amorphous SiO2 with 4.1 OH per nm², reaction C2H3O2* + H2 → AcOH + H* at a full inhibitor layer of acetic acid (bound by AcOH + OH* → C2H3O2* + H2O; 3.4 per nm²), 1.45 nm² cell, gas at 10 Pa by transition-state theory on optB88-vdW//r²SCAN+rVV10 (remark: r2SCAN+rVV10 missed its lab check on layers' densities and losses; one patch of a glass that a learned potential made; the slab has a lower form) => Arrhenius activation energy of the surface reaction starting from the adsorbed state at 250 °C 1.80 eV, decadic logarithm of the rate coefficient in s⁻¹ for reaction out of the adsorbed state at 250 °C -7.4, log10 of the reverse rate constant in s⁻¹ at 250 °C 2.2, Arrhenius activation energy for desorption of the gaseous product at 250 °C 0.55 eV, lg(k_des/s⁻¹) for gaseous product desorption, T = 250 °C 11.0, log10 of the reaction probability per surface collision at 250 °C -19.6
amorphous HfO2 surface bearing 6.7 OH groups per nm², reaction O-H* + MoO2Br2 → O-MoO2Br* + HBr, 1.19 nm² surface unit cell, gas-phase pressure of 10 Pa by transition-state theory on ωB97M-V//r²SCAN+rVV10 (remark: r2SCAN+rVV10 missed its lab check on sticking probabilities; one patch of a glass that a learned potential made; with estimated vibrations) => Arrhenius activation energy of the surface reaction starting from the adsorbed state at 250 °C 1.03 eV, decadic logarithm of the rate coefficient in s⁻¹ for reaction out of the adsorbed state at 250 °C 3.2, log10 of the reverse rate constant in s⁻¹ at 250 °C 8.1, log10 of the reaction probability per surface collision at 250 °C 0.0